Computed values

r2SCAN meta-GGA predicts that Au5Si2 in Cmcm, no. 63 has an energy width of the hyperbolic regime of 0.00 eV, a C*ab of 10, a perceptual lightness L* of 84.4, a redness (a*) of 1, a b* color value (+ yellow, − blue) of 10 and a lowest plasma energy ħω_p over all polarisations of 4.18 eV. Meep, on r2SCAN+U with the gap of HSE06 predicts that CuFeO3 in R-3, no. 148 has a WGP extinction ratio at λ = 365 nm of 17.5 dB and a WGP transmittance T at λ = 365 nm of 67 %. r2SCAN meta-GGA predicts that Sr2PtGa in Amm2, no. 38 has a ρ of 6.30 g/cc, an energy relative to competing phases of 11 meV/atom, an energy of cohesion of 3.76 eV per atom and a Fermi-level density of states of 0.61 per eV per atom. QSGW with the vertex gives ZnAlSbTe in R3m, no. 160 a vertex-corrected QSGW band gap of 2.36 eV and a vertex-corrected QSGW direct band gap of 2.36 eV. Boltzmann equation in r2SCAN+U, with Ca's mass set to 87.6 gives Ca3Mo2O7 in Cc (temperature: 300, mass of: Ca, mass: 87.6) an average frequency-normalised phonon broadening at 300 K from Boltzmann transport in r2SCAN+U with a modified mass for one element of 2.23 %, a relative coherence contribution to the lattice thermal conductivity at 300 K (BTE, r2SCAN+U, mass of one element modified) of 11.74 %, a τ_4ph⁻¹/τ_tot⁻¹ of heat-carrying modes (300 K, BTE, r²SCAN+U, modified mass for one element) of 5.0 % and a κ-weighted median phonon MFP at 300 K with mass substitution on one element (Boltzmann transport, r2SCAN with Hubbard U) of 61.4 nm. HSE06 hybrid DFT gives Sr3InSbO7 in I4mm, no. 107 a net magnetic moment μ of 0.0 Bohr magnetons per atom. r2SCAN meta-GGA predicts that Pt13Ag3 in P-6m2, no. 187 has a computed bandgap of 0.0 eV. r2SCAN meta-GGA gives YIr2O6 in P-31m, no. 162 (remark: without scattering by spins) an a-axis lattice thermal conductivity at 300 K (r2SCAN, phonon BTE) of 11.29 W/m·K, a lattice contribution to the thermal conductivity along b at 300 K (Boltzmann transport, r2SCAN meta-GGA) of 11.29 W/m·K, a c-axis κ_lat at 300 K from first-principles Boltzmann transport (r²SCAN) of 7.09 W/m·K, an isotopically pure average lattice thermal conductivity at 300 K (r2SCAN, BTE) of 9.92 W/m·K and a highest principal lattice thermal conductivity (LTC) at 300 K from an r2SCAN phonon BTE calculation of 11.29 W/m·K. the Boltzmann equation for a metal (on r2SCAN's electron-phonon coupling, with PBEsol's spin-orbit correction) predicts that Hf3Ru2 in I4/mmm, no. 139 (spin-orbit: if heavy) has a phonon-limited electrical resistivity at 300 K of 18.85 μΩ·cm, an electrical resistivity due to phonon scattering at 300 K in the direction of highest conductivity (r²SCAN plus any spin-orbit coupling correction) of 13.44 μΩ·cm, a maximum-to-minimum directional resistivity ratio from r2SCAN with any spin-orbit coupling correction of 7.17, a r2SCAN electron mean free path at 300 K, including any spin-orbit correction of 11.0 nm, an electron transport relaxation time τtr at 300 K (Drude model, r2SCAN, incl. any SOC correction) of 20.8 fs and a ρ(300 K) for 8 nm × 8 nm wire (r2SCAN, SOC-corrected where applicable) of 26.0 μΩ·cm. r2SCAN+rVV10 gives LiY3Te4 in R-3m, no. 166 a K0 of 48 GPa. r2SCAN+U gives Sr2GdCu2TaO8 in I4/mcm, no. 140 a computed bandgap of 1.3 eV. r2SCAN meta-GGA predicts that TlFe2Se2 in Cmcm, no. 63 (remark: the magnetic order is undecided) has a largest site-resolved magnetic moment of 3.04 Bohr magnetons and a magnetization of 0.00 T. r2SCAN meta-GGA gives the (111) surface of Rh3Te2 in Cmcm (remark: perhaps lowered by a distortion) a γ_surf of 0.9 J/m². r2SCAN+DMFT at 600 K with a fixed double counting, paramagnetic, from the conductivity under 0.5 eV gives Hf2MnCo5B2 in P4/mbm, no. 127 a ħω_p (DMFT, σ(ω) integrated from 0 to 0.5 eV) of 3.40 eV. HSEsol predicts that LaLuO3 in Pnma has an εs of 30. As measured, LaLuO3 (Pnma) has a static permittivity of 22 (perovskite, single crystal). r2SCAN meta-GGA predicts that AuPb in P63/mmc has a ΔEf of -0.1 eV per atom. r2SCAN meta-GGA predicts that a (20-21) slab of Sr3Ga3Ge2TaO14 in P321, no. 150 has a γ_surf of 1.2 J/m². Boltzmann equation in r2SCAN predicts that HgCdS2 in P3m1 has a Wigner coherence term as a fraction of the total lattice thermal conductivity at 300 K (r2SCAN, Boltzmann transport) of 5.00 %, a lattice thermal conductivity anisotropy κ_max/κ_min at 300 K (r2SCAN) of 1.52, a minimum over directions of the r2SCAN lattice thermal conductivity (LTC) at 300 K of 1.34 W/m·K, an average frequency-normalised phonon broadening at 300 K at the r2SCAN level of 4.4 % and a κl,avg (300 K, phonon BTE, r2SCAN) of 1.80 W/m·K. HSEsol predicts that MgCoF6 in R-3 has a volume of 13 Å³/atom. r2SCAN meta-GGA gives CdAl4Sb4S in I-4 a modulus of elasticity in shear of 28 GPa and a Young modulus of 72 GPa. r2SCAN meta-GGA predicts that tungsten diarsenide in C2/m, no. 12 has an energy width of the hyperbolic regime of 0.00 eV, a C*ab of 1, a perceptual lightness L* of 73.1, a redness (a*) of 0.00, a b* color value (+ yellow, − blue) of 1 and a lowest plasma energy ħω_p over all polarisations of 2.24 eV. r2SCAN+rVV10 gives Fe5B2 in Cmmm a modulus of elasticity in shear of 127 GPa and a Young modulus of 318 GPa. HSE06 hybrid DFT predicts that ZrSnSe4 in Imm2, no. 44 has a computed bandgap of 1.3 eV. r2SCAN meta-GGA gives Mg4Te3S in Pmm2, no. 25 a highest principal lattice thermal conductivity (LTC) at 300 K from an r2SCAN phonon BTE calculation of 10.22 W/m·K.